KLi2NbSe4 (I-42m) | r2SCAN+rVV10 | hole mass (in the ab plane): 1.8 m_e | hole mass (along c): 0.92 m_e
Ca3In3Ga8 (Immm) | r²SCAN | electrons per atom (filled shells, Ga 4p): 2.3 | band centre from the Fermi level (filled shells, Ga 4p): -3.46 eV
AgSiF5 (C2/c) | r²SCAN | mean Bader charge (Ag): 0.85 e | mean Bader charge (Si): 3.42 e | mean Bader charge (F): -0.85 e
Sr2ScO4 (I4/mmm) | r²SCAN | unscreened plasma energy of free electrons: 1.24 eV | least unscreened plasma energy over polarisations: 1.16 eV | lowest plasmon: 1.45 eV | width of clear window above plasmon: 0.00 eV | sunlight absorbed by an opaque piece: 76 % | daylight through a 10 nm film: 97 %
HfAu4Zn5 (P4/mmm) | r²SCAN | mean Bader basin volume (Hf): 16.9 Å³ | mean Bader basin volume (Au): 20.0 Å³ | mean Bader basin volume (Zn): 12.6 Å³
CuTa2(P2O7)3 (P21/c) | r²SCAN | distance to the next valence band of its spin: 0.00 eV | distance to the valence top of the other spin: 0.76 eV
ZrMoC2 (R-3m) | r²SCAN | unscreened plasma energy of free electrons: 4.51 eV | least unscreened plasma energy over polarisations: 4.02 eV | lowest plasmon: 18.24 eV | sunlight absorbed by an opaque piece: 44 % | daylight through a 10 nm film: 27 % | width of hyperbolic range: 0.00 eV
NaV3O6(SO4)2 (R32) | r2SCAN shifted to the HSE06 gap | refractive index at 589 nm (across c): 2.21 | refractive index at 589 nm (along c): 1.94